First-principles data

| Compound | Case | Theory | Remark | Result |
|---|---|---|---|---|
| amorphous In-Ga oxide (In:Ga = 1:1) | O atom (bonded to 3 In and 1 Ga; 3.09 Å from the defect) at interstitial H (charge -1; as a hydroxyl; nearest metals Ga at 2.5 Å, In at 2.5 Å, In at 2.7 Å, In at 2.7 Å and In at 2.8 Å) | r2SCAN | not checked against measurements; a learned potential made the glass; it may ionize in a larger cell; metals trap two of the electrons, and in HSE06 such forms are almost never as stable as charge +1; includes a lasting rearrangement of the glass; without the cell's charged background, about 0.2 eV higher per unit of positive charge; with the core hole its sign may differ | initial-state O 1s binding-energy shift (relative to its element's mean in the defect-free film) 0.36 eV; initial-state O 1s binding-energy shift (relative to the same atom without the defect) 0.52 eV |
| Ga-Zn-O in the amorphous phase (Ga:Zn at. ratio 5:1) | O atom (bonded to 2 Ga and 1 Zn; 3.21 Å from the defect) (the lower in shift of 2 such) at an O vacancy holding one H (charge -1; as H on metal; the missing O was bonded to 3 Ga; nearest metals Ga at 1.6 Å, Ga at 1.7 Å, Ga at 2.1 Å, Ga at 3.2 Å and Ga at 3.6 Å) | r2SCAN | not checked against measurements; a learned potential made the glass; metals trap two of the electrons; without the cell's charged background, about 0.2 eV higher per unit of positive charge; with the core hole its sign may differ | initial-state O 1s binding-energy shift (relative to its element's mean in the defect-free film) -0.63 eV; initial-state O 1s binding-energy shift (relative to the same atom without the defect) 0.04 eV |
| In-Zn-O in the amorphous phase (In:Zn at. ratio 1:3) | O atom (bonded to 1 In and 3 Zn; to 1 In and 4 Zn without the defect; 2.58 Å from the defect) at an O vacancy (charge 0; the missing O was bonded to 2 In and 1 Zn; nearest metals Zn at 1.2 Å, In at 1.9 Å, In at 2.1 Å, Zn at 3.2 Å and Zn at 3.4 Å) | r2SCAN | not checked against measurements; a learned potential made the glass; with the core hole its sign may differ | initial-state O 1s binding-energy shift (relative to its element's mean in the defect-free film) 0.53 eV; initial-state O 1s binding-energy shift (relative to the same atom without the defect) 0.41 eV |
| In-Zn-O in the amorphous phase (In:Zn at. ratio 1:2) | O atom (bonded to 2 In and 2 Zn; 3.57 Å from the defect) at interstitial H (charge -1; as H on metal; nearest metals Zn at 1.6 Å, In at 1.8 Å, Zn at 2.4 Å, Zn at 2.9 Å and Zn at 3.1 Å) | r2SCAN | not checked against measurements; a learned potential made the glass; usually not the lowest form at this charge; without the cell's charged background, about 0.2 eV higher per unit of positive charge; with the core hole its sign may differ | initial-state O 1s binding-energy shift (relative to its element's mean in the defect-free film) 0.20 eV; initial-state O 1s binding-energy shift (relative to the same atom without the defect) -0.04 eV |
| In-Ga-O in the amorphous phase (In:Ga at. ratio 1:2) | O atom (neighbours Ga at 1.87 Å (which has 4 O), In at 2.08 Å (5 O), In at 2.11 Å (5 O)), defect-free, quenched sample 8 | r2SCAN | not checked against measurements; a learned potential made the glass | initial-state O 1s binding-energy shift (relative to its element's mean in the defect-free film) -0.04 eV |
| Ga-Zn-O in the amorphous phase (Ga:Zn at. ratio 1:2) | O atom (bonded to 1 Ga and 3 Zn; 2.95 Å from the defect) at an O vacancy (charge 0; the missing O was bonded to 1 Ga and 2 Zn; nearest metals Ga at 1.5 Å, Zn at 1.5 Å, Zn at 1.9 Å, Ga at 3.0 Å and Zn at 3.3 Å) | r2SCAN | not checked against measurements; a learned potential made the glass; with the core hole its sign may differ | initial-state O 1s binding-energy shift (relative to its element's mean in the defect-free film) 0.72 eV; initial-state O 1s binding-energy shift (relative to the same atom without the defect) 0.28 eV |
| amorphous 1:3:6 indium-gallium-zinc oxide | O atom (bonded to 2 Ga and 1 Zn; 2.66 Å from the defect) at interstitial H (charge -1; as a hydroxyl; nearest metals Ga at 2.5 Å, Zn at 2.7 Å, Ga at 2.8 Å, Zn at 2.9 Å and In at 2.9 Å) | r2SCAN | not checked against measurements; a learned potential made the glass; metals trap two of the electrons, and in HSE06 such forms are almost never as stable as charge +1; includes a lasting rearrangement of the glass; without the cell's charged background, about 0.2 eV higher per unit of positive charge; with the core hole its sign may differ | initial-state O 1s binding-energy shift (relative to its element's mean in the defect-free film) 0.11 eV; initial-state O 1s binding-energy shift (relative to the same atom without the defect) 0.37 eV |
| amorphous In-Ga-Zn oxide (In:Ga:Zn = 2:3:1) | O atom (bonded to 2 Ga and 1 Zn; 2.47 Å from the defect) at interstitial H (charge -1; as a hydroxyl; nearest metals Ga at 2.5 Å, In at 2.7 Å, Ga at 2.9 Å, In at 2.9 Å and Ga at 3.1 Å) | r2SCAN | not checked against measurements; a learned potential made the glass; metals trap two of the electrons, and in HSE06 such forms are almost never as stable as charge +1; without the cell's charged background, about 0.2 eV higher per unit of positive charge; with the core hole its sign may differ | initial-state O 1s binding-energy shift (relative to its element's mean in the defect-free film) -0.18 eV; initial-state O 1s binding-energy shift (relative to the same atom without the defect) -0.14 eV |
| amorphous 3:2:1 indium-gallium-zinc oxide | O atom (bonded to 2 Ga and 1 Zn; 3.57 Å from the defect) at an O vacancy (charge 0; the missing O was bonded to 1 In, 2 Ga and 1 Zn; nearest metals Ga at 1.8 Å, In at 1.8 Å, Zn at 2.5 Å, Ga at 2.5 Å and Ga at 3.5 Å) | r2SCAN | not checked against measurements; a learned potential made the glass; with the core hole its sign may differ | initial-state O 1s binding-energy shift (relative to its element's mean in the defect-free film) 0.58 eV; initial-state O 1s binding-energy shift (relative to the same atom without the defect) 0.11 eV |
| In-Zn-O in the amorphous phase (In:Zn at. ratio 5:1) | O atom (bonded to 3 In and 1 Zn; to 2 In and 1 Zn without the defect; 3.45 Å from the defect) at an O vacancy (charge +2; the missing O was bonded to 4 In; nearest metals In at 2.4 Å, In at 2.4 Å, In at 2.6 Å, In at 2.7 Å and In at 3.6 Å) | r2SCAN | not checked against measurements; a learned potential made the glass; without the cell's charged background, about 0.2 eV higher per unit of positive charge; with the core hole its sign may differ | initial-state O 1s binding-energy shift (relative to its element's mean in the defect-free film) 0.07 eV; initial-state O 1s binding-energy shift (relative to the same atom without the defect) -0.19 eV |